compound; case; theory; remark; initial-state oxygen 1s core-electron binding energy minus its mean value in the film without defects [eV]; initial-state O 1s core-level binding energy shift relative to the same atom in the defect-free structure [eV]
amorphous InGaZnO4 generated with a cooling rate of 270 K/ps; "O atom (bonded to 1 In, 2 Ga and 1 Zn; 2.78 Å from the defect) at interstitial H (charge +1; as a hydroxyl; nearest metals Ga at 2.4 Å, Ga at 2.6 Å, In at 2.7 Å, In at 2.8 Å and Ga at 2.9 Å)"; r2SCAN; "not checked against measurements; a learned potential made the glass; without the cell's charged background, about 0.2 eV higher per unit of positive charge; with the core hole its sign may differ"; 0.26; 0.12